CuSi$_{2}$V in P2$_{1}$/m was studied in r2SCAN meta-GGA, where its theoretical band-gap energy equals 0.00 eV. Within r2SCAN meta-GGA, the sodium tantalum tungsten nitride NaTaWN4 in P21 is found to have a theoretical band-gap energy of 1.60 eV. Within r2SCAN meta-GGA, Fe3Ni24Ge4Sb in Pm-3m is found to have a theoretical band-gap energy of 0.00 eV. Within r2SCAN+rVV10, BiSb$_{2}$Se$_{5}$ in Pnnm is found to have a theoretical band-gap energy of 0.81 eV.